Crystal & Symmetry & System & Method & Remark & Result \\
\hline
Y3Au2Ga & #123 & - & GGA-PBEsol & - & electronic density of states near the Fermi level (within about 0.2 eV) 0.584 states/eV per atom; G_VRH 35.56 GPa; Hill-averaged Young's modulus 93.83 GPa; elastic constant C11 122.8 GPa; elastic constant C12 65.81 GPa; elastic constant C13 69.34 GPa \\
Sn3SSe3Te2 & P3m1 & - & rev-vdW-DF2 & - & electronic density of states near the Fermi level (within about 0.2 eV) 0.270 states/eV per atom; G_VRH 12.38 GPa; Hill-averaged Young's modulus 32.57 GPa; elastic constant C11 71.33 GPa; elastic constant C12 25.77 GPa; elastic constant C13 23.26 GPa \\
MgSrRh4 & #216 & - & r2SCAN+rVV10 & - & electronic density of states near the Fermi level (within about 0.2 eV) 1.027 states/eV per atom \\
barium monosilicide & #74 & - & N12 & - & electronic density of states near the Fermi level (within about 0.2 eV) 0.370 states/eV per atom; average v_F 4.984 10⁵ m/s \\
WC-type hafnium monosulfide & #187 & - & GGA-PBEsol & - & electronic density of states near the Fermi level (within about 0.2 eV) 0.074 states/eV per atom \\
HfWS2Se2 & #12 & on the lattice of HfTiS2Se2 & vdW-DF-cx & - & electronic density of states near the Fermi level (within about 0.2 eV) 0.665 states/eV per atom \\
HfZr3C2N2 & #47 & - & rev-vdW-DF2 & - & electronic density of states near the Fermi level (within about 0.2 eV) 0.243 states/eV per atom \\
NbNi3 & #223 & - & DFT-LDA & - & electronic density of states near the Fermi level (within about 0.2 eV) 0.891 states/eV per atom \\
Ag3Te2 & P4mm & - & HSE & - & electronic density of states near the Fermi level (within about 0.2 eV) 0.402 states/eV per atom \\
VAl3 & Pm-3m & at 12 GPa & r²SCAN & - & electronic density of states near the Fermi level (within about 0.2 eV) 0.575 states/eV per atom; average v_F 4.476 10⁵ m/s \\
CaHfNbIr2 & #119 & - & GGA-PBEsol & - & electronic density of states near the Fermi level (within about 0.2 eV) 0.561 states/eV per atom; G_VRH 46.10 GPa; Hill-averaged Young's modulus 125.2 GPa; elastic constant C11 202.4 GPa; elastic constant C12 121.7 GPa; elastic constant C13 115.6 GPa \\
Zr4CN2 & #139 & - & r²SCAN & - & electronic density of states near the Fermi level (within about 0.2 eV) 0.493 states/eV per atom \\
V2B3 & #63 & -1% biaxial strain in the (001) plane & GGA-PBEsol & - & electronic density of states near the Fermi level (within about 0.2 eV) 0.379 states/eV per atom; E_strain 3.592 meV atom⁻¹; average of the two in-plane principal stresses (tension taken as positive) -7.277 GPa \\
AgCuAl2 & #186 & - & r²SCAN & - & electronic density of states near the Fermi level (within about 0.2 eV) 0.206 states/eV per atom \\
In2Au4SbBi & #69 & - & DFT-LDA & doubtful & electronic density of states near the Fermi level (within about 0.2 eV) 0.458 states/eV per atom \\
K2SnNbO6 & #225 & - & MS0 & - & electronic density of states near the Fermi level (within about 0.2 eV) 0.506 states/eV per atom \\